Computed values

With transition-state theory on r2SCAN+rVV10, we obtain for tetrakis(dimethylamido)hafnium adsorbed on a full inhibitor layer of hexanethiol (bound by HexSH → C6H13S* + ½ H2; 6.1 per nm²) on clean (110) surface of tungsten (1.48 nm² cell, gas at 10 Pa) (remark: not checked against measurements; with estimated vibrations) a log10 of the equilibrium fractional coverage of the molecular (non-dissociated) precursor state at 250 °C, ignoring its reactions of -11.9.

With transition-state theory on r2SCAN+rVV10, we obtain for MoO2Cl2 adsorbed on a full inhibitor layer of hexamethyldisilazane (bound by SiMe3(NHSiMe3) → Si2C6H18N* + ½ H2; 1.7 per nm²) on bare TiN(100) surface (1.78 nm² cell, gas at 10 Pa) (remark: not checked against measurements; its electronic state is in doubt; with estimated vibrations) a log10 of the equilibrium fractional coverage of the molecular (non-dissociated) precursor state at 400 °C, ignoring its reactions of 0.0.

Calculations on RuO4 adsorbed on a full inhibitor layer of butyltrihydroxysilane (bound by Si(nBu)(OH)3 + H* → SiC4H11O2* + H2O; 2.8 per nm²), less one molecule per cell, on amorphous SiO2 with 4.1 OH per nm² (1.45 nm² cell, gas at 10 Pa) with transition-state theory on r2SCAN+rVV10 (remark: not checked against measurements; one patch of a glass that a learned potential made; the slab has a lower form; with estimated vibrations) yield a log10 of the equilibrium fractional coverage of the molecular (non-dissociated) precursor state at 250 °C, ignoring its reactions of -5.1.

Calculations on PH3 adsorbed on a-HfO2 slab with 6.7 surface OH per nm² (1.19 nm² cell, gas at 10 Pa) with transition-state theory on HSE06-D3(BJ)//r2SCAN+rVV10 (remark: not checked against measurements; one patch of a glass that a learned potential made) yield a log10 of the equilibrium fractional coverage of the molecular (non-dissociated) precursor state at 250 °C, ignoring its reactions of -4.7.

With transition-state theory on ωB97M-V//r2SCAN+rVV10, we obtain for tetrakis(dimethylamido)hafnium adsorbed on a-Si3N4 surface bearing 4.3 NH2 groups and 4.3 NH groups per nm² (1.16 nm² cell, gas at 10 Pa) (remark: not checked against measurements; one patch of a glass that a learned potential made; the adsorbed molecule has a nearly broken bond; the slab has a lower form) a log10 of the equilibrium fractional coverage of the molecular (non-dissociated) precursor state at 250 °C, ignoring its reactions of -6.9.

With transition-state theory on rev-vdW-DF2//r2SCAN+rVV10, we obtain for MoCl5 adsorbed on Cu native-oxide surrogate, Cu2O(100) with 5.6 bridging OH per square nanometer (1.43 nm² cell, gas at 10 Pa) (remark: not checked against measurements; an electron probably moves on adsorption; includes a rearrangement of the surface) a log10 of the equilibrium fractional coverage of the molecular (non-dissociated) precursor state at 250 °C, ignoring its reactions of 0.0.

Calculations on HfCl4 adsorbed on a full inhibitor layer of trimethoxy(propyl)silane (bound by Si(nPr)(OMe)3 → SiC5H13O2* + CH3O*; 1.3 per nm²), less one molecule per cell, on bare C54-TiSi2(001) (1.57 nm² cell, gas at 10 Pa) with transition-state theory on optB88-vdW//r2SCAN+rVV10 (remark: not checked against measurements; the slab has a lower form; with estimated vibrations) yield a log10 of the equilibrium fractional coverage of the molecular (non-dissociated) precursor state at 250 °C, ignoring its reactions of 0.0.

Calculations on bis(ethylcyclopentadienyl)ruthenium adsorbed on a full inhibitor layer of ethanol (bound by EtOH + OH* → C2H5O* + H2O; 5.4 per nm²), less one molecule per cell, on a-Al2O3 slab with 7.2 surface OH per nm² (1.11 nm² cell, gas at 10 Pa) with transition-state theory on HSE06-D3(BJ)//r2SCAN+rVV10 (remark: not checked against measurements; one patch of a glass that a learned potential made; the slab has a lower form; with estimated vibrations) yield a log10 of the equilibrium fractional coverage of the molecular (non-dissociated) precursor state at 250 °C, ignoring its reactions of -6.5.

With transition-state theory on optB88-vdW//r2SCAN+rVV10, we obtain for MoOCl4 adsorbed on a full inhibitor layer of (dimethylamino)trimethylsilane (bound by SiMe3(NMe2) → SiC5H14N* + ½ H2; 2.0 per nm²) on clean (110) surface of molybdenum (1.54 nm² cell, gas at 10 Pa) (remark: not checked against measurements; the inhibitors move aside, over an unknown barrier; with estimated vibrations) a log10 of the equilibrium fractional coverage of the molecular (non-dissociated) precursor state at 400 °C, ignoring its reactions of 0.0.

Calculations on tricarbonyl(2,3-dimethylbutadiene)ruthenium adsorbed on a full inhibitor layer of pyridine (bound by pyridine → pyridine*; 2.5 per nm²), less one molecule per cell, on bare Ru(0001) (1.57 nm² cell, gas at 10 Pa) with transition-state theory on rev-vdW-DF2//r2SCAN+rVV10 (remark: not checked against measurements; with estimated vibrations) yield a log10 of the equilibrium fractional coverage of the molecular (non-dissociated) precursor state at 250 °C, ignoring its reactions of 0.0.

With transition-state theory on rev-vdW-DF2//r2SCAN+rVV10, we obtain for TaCl5 adsorbed on a full inhibitor layer of butanethiol (bound by BuSH → C4H9S* + ½ H2; 6.1 per nm²), less one molecule per cell, on clean (111) surface of copper (1.48 nm² cell, gas at 10 Pa) (remark: not checked against measurements; with estimated vibrations) a log10 of the equilibrium fractional coverage of the molecular (non-dissociated) precursor state at 400 °C, ignoring its reactions of -8.9.